Computed values

At the r2SCAN level, a Ga atom (neighbours O at 1.83, 1.84, 1.88 and 1.89 Å; nearest metal Zn at 2.89 Å; 4.05 Å from the defect) at an O vacancy holding one H (charge 0; as H on metal; the missing O was bonded to 1 In and 2 Ga; nearest metals Ga at 1.7 Å, In at 2.2 Å, Ga at 2.8 Å, Ga at 2.8 Å and Ga at 3.3 Å) in amorphous In-Ga-Zn oxide (In:Ga:Zn = 1:3:2) (remark: a learned potential made the glass; this form is never the stable one in HSE06) shows a l = 0 component of the spin population in the atom's PAW augmentation sphere of 0.004 electrons, an atomic p spin population (PAW sphere) of 0.004 electrons and a nd↑ − nd↓ in the atom's PAW sphere of 0.001 electrons.

According to LAK on r2SCAN+rVV10 geometries, HfS2 (P-3m1) with 11.1% of the Hf sites occupied by Nb (1.7×10²¹ cm⁻³) (layered bulk, neutral dopants in a periodic supercell, undoped r2SCAN+rVV10 lattice parameters, without SOC) (remark: not checked against measurements; its carriers are neither clearly free nor bound) has an EV(doped) − EV(undoped) with the host cores aligned of -0.014 eV, a spectral weight retained by the valence band edge of 100 %, a Nb-projected weight of the valence-band edge of 0.1 % and a minority-spin VBM minus majority-spin VBM of -0.002 eV.

At the CCSD(T)//ωB97X-D3(BJ) level, the gas-phase dissociation Si(OH)2(OEt)2 → Si(OH)(OEt)2 + OH (remark: not checked against measurements) shows a D_0 of 5.94 eV.

According to r2SCAN+rVV10, the reaction O-H* + TiCl4 → O-TiCl3* + HCl (first ligand exchange) on AlN(10-10), with one OH on each top Al and one H on each top N (0.93 nm² cell) (remark: other bonds change too) has a ZPVE correction to ΔE‡ referenced to the adsorbed reactants of 0.00 eV, a ΔZPE (separated reactants → transition state) of 0.03 eV and a reaction zero-point energy change ΔZPE (infinitely separated reactants to infinitely separated products) of -0.09 eV.

According to harmonic transition-state theory on optB88-vdW//rev-vdW-DF2, the decomposition of CH3CHC* to CH2CHC* and H* on the Sc/Si-terminated (010) surface of ScSi indexed with c < a < b (remark: the same calculation in rev-vdW-DF2 missed its lab check on barriers) has a base-10 logarithm of the forward reaction rate constant in s⁻¹ at 200 °C of 5.2, a base-10 logarithm of the forward reaction rate constant in s⁻¹ at 300 °C of 6.6, a base-10 logarithm of the forward reaction rate constant in s⁻¹ at 400 °C of 7.6 and a log10 of the backward rate constant in site⁻¹ s⁻¹ at 300 °C and unit coverages of 4.9.

According to transition-state theory on r2SCAN+rVV10, the reaction Si-H + HBr → Si-Br + H2 of one molecule with one Si-H bond in hydrogenated amorphous silicon carbide (SiC:H) with 42% H (modelled as Si40C44H60) (at one 1.49 Å bond picked for a low product, with the attacked Si bonded to 1 H and 3 C, and the leaving H to 1 Si) (remark: not checked against measurements; the glass is a bond-switching model; may be several orders of magnitude too high; no tunnelling or back reaction) has a log10(k/s⁻¹) at 25 °C, with the molecule already next to the bond of 5.5 and a decadic logarithm of the rate in s⁻¹, normalised per bond, with the dissolved molecules in equilibrium with 1 bar of gas at 25 °C of -6.8.

According to PBEsol ΔSCF on r2SCAN geometries, S on O's site next to Sr on Hf's site in monoclinic HfO2 in P21/c (charge -2, on the O site with 3 Hf at 2.04 to 2.14 Å, atom: S with 4 Hf at 2.39 to 3.17 Å, 7 O at 2.64 to 2.98 Å and 1 Sr at 2.77 Å, part of the defect) (remark: such values missed their lab check, which had only other elements) has a S 2p binding energy minus that of sulfur substituting for oxygen in charge state 0 of -0.58 eV.

At the PBEsol on HSE06 geometries level, the O vacancy complexed with a B substitutional on Mg (V_O–B_Mg) in periclase (MgO) (charge +2, spin 1/2, about Cs symmetry, nucleus: Mg with 5 O at 2.03 to 2.10 Å, with the most spin) (remark: the isotropic part lacks core polarization) shows an A_iso(²⁵Mg) of -19.3 MHz and a b(²⁵Mg) = (A∥ − a)/2 of -1.73 MHz.

At the PBEsol level, the band of the rock of CH3 bonded to Ga (mixed with the Ga-O stretch of OH bonded to Ga; the lower in wavenumber of 2 such; 2 modes per cell) at the reacting site before the step O-GaMe2* + H2O → O-GaMe(OH)* + CH4 (earlier: GaMe3 binds at O-H and loses Me as CH4) on amorphous InGaZnO4 with 6.9 OH per nm² (1.2 nm² cell) (remark: not checked against measurements; one small patch, and a learned potential made the glass; noisy force constants) shows an IIR per cell (E ⊥ surface) of 0.3 km/mol.

According to r2SCAN, Sc diffusion by exchange with a vacancy in hexagonal V2AlC in P6_3/mmc, #194 (substitutional on the Al site, paired with V_Al) has a μ(Sc) at the transition state of 0 Bohr magnetons, a saddle-point relaxation volume of 7.6 Å^3, a minimum Sc-V distance at the transition state of 2.72 Å and a minimum Sc-Al distance at the transition state of 2.85 Å.

According to r2SCAN, diffusion of the pair of substitutional Zn and a vacancy on Al sites along the Σ5 (210)[001] symmetric tilt grain boundary in L12 Al3Sc (remark: not checked against measurements) has an activation energy for migration along [001] of 0.87 eV, an activation energy for migration along [1-20] of 0.87 eV, a minimum migration barrier over directions, relative to the bulk value of -0.21 eV and a migration barrier in the easiest direction minus the bulk's, plus the segregation energy of -1.39 eV.

According to ωB97M-V//ωB97X-D3(BJ), the gas-phase ligand exchange WH2Cp2 + Al(N(CH3)2)3 → WH(N(CH3)2)Cp2 + AlH(N(CH3)2)2 (remark: not checked against measurements) has an enthalpy barrier at 298 K with respect to the free reactants on the singlet potential energy surface of 106.8 kJ mol⁻¹.

At the HSE06 ΔSCF on r2SCAN+rVV10 geometries level, a C atom (in CHO2; bonded to H and 2 O) of reacted HCOOH (split into CHO2 (on In) and H (on O)) on hydroxylated bixbyite In2O3(111) surface with 3.4 bridging OH groups per nm² (coverage = 0.56/nm2) (remark: other products may be lower; less sure, as electrons probably drifted into a level that the hole pulls down) shows an EB(C 1s) (adsorbate-free surface E_vac = 0, calibrated to one experimental line) of 293.39 eV.

According to transition-state theory on r2SCAN+rVV10, atomic Al on a single HfSe2 sheet (1T polytype, isolated adatom) (remark: this method missed its lab check on barriers; may depend on the cell and k-mesh) has a per-path rate constant for hopping in the lowest-barrier direction at 25 °C of 3.7e+09 s⁻¹, a per-path rate constant for hopping in the lowest-barrier direction at 100 °C of 1.4e+10 s⁻¹ and a per-path rate constant for hopping in the lowest-barrier direction at 250 °C of 6.7e+10 s⁻¹.

At the HSE06 on r2SCAN geometries level, a Zn atom (bonded to 4 O; 2.62 Å from the defect) at interstitial H (charge +1; as a hydroxyl; nearest metals Zn at 2.4 Å, Zn at 2.4 Å, Zn at 2.6 Å, Ga at 2.7 Å and Zn at 2.7 Å) in amorphous gallium zinc oxide with an atomic Ga:Zn ratio of 1:1 (remark: such values missed their lab check; a learned potential made the glass; includes a lasting rearrangement of the glass; the sign means little, as η is near 1) shows a zinc-67 quadrupolar coupling C_Q of 20.7 MHz.

According to r2SCAN, an O atom (bonded to 3 In and 1 Zn at 2.05 to 2.20 Å) in amorphous indium zinc oxide with an atomic In:Zn ratio of 2:1 (pristine, quenched model 8) (remark: such values missed their lab check; a learned potential made the glass) has an oxygen-17 quadrupolar coupling C_Q of -2.28 MHz and a ηQ of 0.14.